First-principles data

Q: What does r2SCAN+rVV10 give for URbCs2Br8 (P2/m, #10)?
A: The effective hole mass along the ab-plane normal is 2.0 m_e and the m*h,a is 10 m_e.

Q: What does r2SCAN+rVV10 give for Nd4N2Te3 (Pnma, #62)?
A: The m*h,a is 0.23 m_e, the hole effective mass along c is 2.2 m_e and the hole effective mass along [010] is 3.1 m_e.

Q: What does r2SCAN+rVV10 give for C19H30I2N5Rh (P1, #1)?
A: The hole eff. mass (15° from [110]) is 9.3 m_e, the hole eff. mass (23° from [1−11]) is 16 m_e and the hole eff. mass (9° from [1−1−1]) is 30 m_e.

Task: estimate the r²SCAN result for AlPO4 (C2, #5).
Answer: mh* (6° from a*) 13 m_e, hole effective mass along [010] 23 m_e and hole effective mass mh* at 6° from [001] 30 m_e

Q: What does r²SCAN give for Tc2AcNaO8 (I-4, #82)?
A: The in-plane (ab) hole effective mass is 9.7 m_e.

Task: estimate the r²SCAN result for PuNpNa2N4 (P2/m, #10).
Answer: hole effective mass along [010] 2.3 m_e, hole effective mass mh* at 4° from [001] 2.5 m_e and mh* (4° from a*) 10 m_e

Task: estimate the r²SCAN result for SrB2O4 (Cccm, #66).
Answer: m*h,a 1.3 m_e, hole effective mass along [010] 4.7 m_e and hole effective mass along c 4.8 m_e

Task: estimate the r2SCAN+rVV10 result for C12H16O2 (P-1, #2).
Answer: effective hole mass at 16 degrees from the direction perpendicular to the a–c plane 10 m_e, hole eff. mass (9° from [1−1−1]) 13 m_e and hole effective mass mh* at 5° from [100] 33 m_e

Task: estimate the r²SCAN result for rhombohedral GaF3.
Answer: in-plane (ab) hole effective mass 9.7 m_e and hole effective mass along c 6.9 m_e

Q: What does r2SCAN+rVV10 give for Tl3NdAc2Te6 (C2/m)?
A: The hole mass 5° off the ab-plane normal is 0.25 m_e and the effective mass of holes in the plane normal to that direction is 0.29 m_e.

Q: What does r2SCAN+rVV10 give for Li4Cs2SbAs (Pmm2, #25)?
A: The m*h,a is 0.22 m_e, the hole effective mass along [010] is 0.82 m_e and the hole effective mass along c is 21 m_e.

Q: What does r2SCAN+rVV10 give for InMnLaTe3 (Cmcm, #63)?
A: The m*h,a is 0.34 m_e, the hole effective mass along [010] is 1.0 m_e and the hole effective mass along c is 1.1 m_e.

Task: estimate the r2SCAN+rVV10 result for HgCs2Br4 (P2_1/c, #14).
Answer: hole effective mass mh* at 3° from [100] 0.85 m_e, hole effective mass along [010] 11 m_e and hole mass 3° off the ab-plane normal 23 m_e

Task: estimate the r2SCAN+rVV10 result for CeOBr2 (P2_1/m, #11).
Answer: hole effective mass mh* at 14° from [100] 1.6 m_e, hole mass 14° off the ab-plane normal 3.9 m_e and hole effective mass along [010] 6.4 m_e

Task: estimate the r²SCAN result for Ba7H12I2 (P-6, #174).
Answer: in-plane (ab) hole effective mass 3.8 m_e and hole effective mass along c 0.85 m_e

Task: estimate the r2SCAN+rVV10 result for MgSmNaCl6 (P-31c, #163).
Answer: in-plane (ab) hole effective mass 11 m_e and hole effective mass along c 1.0 m_e

Q: What does r2SCAN+rVV10 give for RbK2TaSe4 (I-42m)?
A: The in-plane (ab) hole effective mass is 1.3 m_e and the hole effective mass along c is 1.3 m_e.

Task: estimate the r²SCAN result for Ca5V3O12Cl (P63/m).
Answer: in-plane (ab) hole effective mass 6.7 m_e and hole effective mass along c 5.3 m_e

Q: What does r2SCAN+rVV10 give for (N2H5)(N5) (P21/c)?
A: The hole effective mass along [010] is 5.0 m_e, the hole effective mass mh* at 19° from [001] is 6.8 m_e and the mh* (19° from a*) is 22 m_e.

Q: What does r²SCAN give for TlRuHF6 (P1, #1)?
A: The hole mass 13° off the ab-plane normal is 9.2 m_e.

Q: What does r2SCAN+U+rVV10 give for MoCaTlCl6 (P-31c, #163)?
A: The in-plane (ab) hole effective mass is 6.3 m_e and the hole effective mass along c is 6.3 m_e.

Q: What does r²SCAN give for LiSi2As3 (Cc, #9)?
A: The hole mass 9° off the ab-plane normal is 0.16 m_e, the hole effective mass along [010] is 0.99 m_e and the hole effective mass mh* at 9° from [100] is 2.5 m_e.

Task: estimate the r2SCAN+rVV10 result for GaBa3As3 (Pnma, #62).
Answer: hole effective mass along [010] 0.36 m_e, hole effective mass along c 1.4 m_e and m*h,a 4.1 m_e

Q: What does r²SCAN give for CaSbO3 (R3, #146)?
A: The in-plane (ab) hole effective mass is 10 m_e and the hole effective mass along c is 4.3 m_e.